At the DFT-r2SCAN level, SrPtZn2 (space group Cmcm) shows a formation energy of -0.62 eV/atom.

According to DFT-r2SCAN, Cs2TlICl4 (space group P4/mmm) has a formation energy of -1.46 eV/atom.

At the DFT-PBE level, CuS (space group P4/nmm) shows a formation energy of -0.05 eV/atom. Experimentally, CuS (covellite, P63/mmc) has a formation enthalpy of -53.1 kJ/mol (298.15 K).

According to r²SCAN+U, garnet-type Mn3Al2Ge3O12 has a formation energy of -2.36 eV/atom.

According to DFT-PBE, pyrite-type FeTe2 (space group Pa-3) has a formation energy of -0.12 eV/atom. When FeTe2 (ε, Pnnm) is measured, the formation enthalpy is -17.3 kcal/mol (298 K).

At the DFT-PBE level, Ta2WTe (space group P4/nmm) shows a formation energy of -0.12 eV/atom.

At the r²SCAN+U level, Ca2TiVO6 (space group P21/c) shows a formation energy of -3.20 eV/atom.

According to r²SCAN+U, KLaFe4O8 (space group P-31m) has a formation energy of -2.11 eV/atom.